Computed values

At the HSE06 level, the silicon(IV) selenide (1 0 0) surface (space group P2₁/c) (terminated by Se over Se and Si, from the bulk band edges) shows an ionization potential of 6.42 eV.
At the r²SCAN level, the Co₃Rb₂S₄ (1 1 2) surface (space group Ibam) (terminated by S over Rb, from the bulk band edges) shows an ionization potential of 4.41 eV.
In the lab, SiC (cubic, F-43m) shows an ionisation energy of 7 eV (photoemission threshold). At the r²SCAN level, the 8H-carborundum (101̄0) surface (terminated by a half-occupied layer of Si₂C₂ over Si₃C₃, from the bulk band edges) shows an ionization potential of 6.07 eV.
At the r²SCAN level, the Ti₃Cu₂O₈ (1 1 0) surface (space group C2/m) (terminated by O over O and Cu, from the bulk band edges) shows an ionization potential of 7.05 eV.
At the HSE06 level, the (21-30) surface of wurtzite BeTe (space group P63mc) (ending in BeTe over BeTe, from the bulk band edges) shows an ionization potential of 5.51 eV.
According to r²SCAN+rVV10, the In₃RbS₅ (1 0 1) surface (space group P2/m) (terminated by a half-occupied layer of Rb over Rb and S, from the bulk band edges) has an ionization potential of 4.65 eV.
Experimentally, MoTe2 (P63/mmc) has an ionisation energy of 4.9 eV ((0001) face, photoemission). According to r²SCAN+rVV10, the 3R-molybdenum(IV) telluride (0001) surface (terminated by Te over Mo, from the bulk band edges) has an ionization potential of 4.88 eV.
At the HSE06 level, the RbSb₂ (1 0 0) surface (space group C2/m) (terminated by Rb over Sb, from the bulk band edges) shows an ionization potential of 2.81 eV.
According to r²SCAN+rVV10, the (10-14) surface of MgSe (space group R3m) (ending in Se over Mg, from the bulk band edges) has an ionization potential of 6.25 eV.
At the HSE06 level, the HfFeSbO₆ (1 1 0) surface (space group P4₂nm) (terminated by 3 O over Fe₂Hf₂Sb₂O₆, from the bulk band edges) shows an ionization potential of 8.81 eV.
In experiments on Ge (Fd-3m), the ionisation energy is 4.8 eV (vacuum-cleaved surface). At the HSE06 level, the 4H-germanium (101̄1) surface (terminated by Ge over Ge and Ge, from the bulk band edges) shows an ionization potential of 4.57 eV.
At the HSE06 level, the SnPbTe₂ (101̄4) surface (space group R3m) (terminated by Sn over Te, from the bulk band edges) shows an ionization potential of 4.17 eV.
According to r²SCAN, the (100) surface of Y2P4O13 (space group C2221) (ending in half a plane of O over 2 O (out of PO2), half a plane of Y2P2O4, P (out of PO2), half a plane of O and O, from the bulk band edges) has an ionization potential of 8.56 eV.
At the HSE06 level, the dicalcium diborate (1 0 2) surface (space group P2₁2₁2₁) (terminated by O (out of CaBO₂) over Ca (out of CaO), BO, O (out of CaO), CaBO (out of CaBO₂) and CaO₂, from the bulk band edges) shows an ionization potential of 6.51 eV.
At the HSE06 level, the Sn₂BF₇ (1 0 0) surface (space group Pnma) (terminated by 2 F over SnB, F, 2 F, F and F, from the bulk band edges) shows an ionization potential of 7.68 eV.
At the HSE06 level, the HgNaPO₄ (1 0 0) surface (space group Cmcm) (terminated by O over NaHgPO₂, from the bulk band edges) shows an ionization potential of 7.75 eV.
At the HSE06 level, the (010) surface of Fe2P2O7 (space group P-1) (ending in 2 O over Fe, from the bulk band edges) shows an ionization potential of 5.88 eV.
According to HSE06, the bismuth(III) fluoride (0 1 0) surface (space group Pnma) (terminated by F over BiF, from the bulk band edges) has an ionization potential of 9.30 eV.
At the HSE06 level, the In₃Sc₂YSe₆ (1 0 1̄) surface (space group C2/m) (terminated by 2 Se over Se, from the bulk band edges) shows an ionization potential of 3.59 eV.
At the r²SCAN level, the OsNa₂O₄ (112̄0) surface (space group P6̄2m) (terminated by Na₃O₂ over O, from the bulk band edges) shows an ionization potential of 3.91 eV.
According to HSE06, the Al₇CoBi₄O₁₈ (1 0 0) surface (space group P2) (terminated by Bi over AlO₂, from the bulk band edges) has an ionization potential of 5.70 eV.
According to r²SCAN, the ordered Mg₀.₂Cd₀.₈O (2 1 0) surface (space group I4̄) (terminated by O over MgCd₄O₃, from the bulk band edges) has an ionization potential of 5.96 eV.
At the r²SCAN level, the TiGeO₄ (0 1 0) surface (space group Cmmm) (terminated by O over TiGeO₂, from the bulk band edges) shows an ionization potential of 8.18 eV.
At the HSE06 level, the Cu₂SrS₂ (1 0 0) surface (space group Pnma) (terminated by Cu over Cu and S, from the bulk band edges) shows an ionization potential of 5.32 eV.
At the r²SCAN level, the GaSrSbO (101̄0) surface (space group P6₃mc) (terminated by a half-occupied layer of Ga₂O₂ over SrSb, from the bulk band edges) shows an ionization potential of 3.76 eV.
According to r²SCAN+rVV10, the Al(OH)₂I·2H₂O (1 0 0) surface (space group C2/c) (terminated by a half-occupied layer of H over H, from the bulk band edges) has an ionization potential of 5.89 eV.
According to r²SCAN, the (001) surface of Ba2Cu(OH)6 (space group P21/c) (ending in O over 2 H, Cu, half a plane of H and O, from the bulk band edges) has an ionization potential of 4.96 eV.
According to r²SCAN+rVV10, the barium ditelluride (0 0 1) surface (space group Pnma) (terminated by Ba over Te, from the bulk band edges) has an ionization potential of 4.02 eV.
According to r²SCAN, the LaSb₅O₁₂ (101̄4) surface (space group R3̄m) (terminated by a half-occupied layer of Sb over SbO, from the bulk band edges) has an ionization potential of 6.89 eV.
According to r²SCAN+U, the CoTm₂BaO₅ (1 0 0) surface (space group Pnma) (terminated by 2 O over Tm, from the bulk band edges) (remark: 4f levels left out) has an ionization potential of 4.24 eV.
According to r²SCAN, the AlRhFeTi (1 0 0) surface (space group F4̄3m) (terminated by a half-occupied layer of FeRh over TiAl, from the bulk band edges) has an ionization potential of 3.64 eV.
At the HSE06 level, the C₁₂H₈Cl₂FeN₄ (0 0 1) surface (space group P2₁/c) (terminated by a half-occupied layer of H over a half-occupied layer of H, C, CH, C, Cl, N, H, N, C, C, FeC₂, C, C, N, H, N, Cl, C, CH, C, 2 H, 2 H and C, from the bulk band edges) shows an ionization potential of 5.08 eV.